Computed values

Sn2STe (Pm) was studied in PBEsol, where its atomic volume equals 29 Å^3/atom.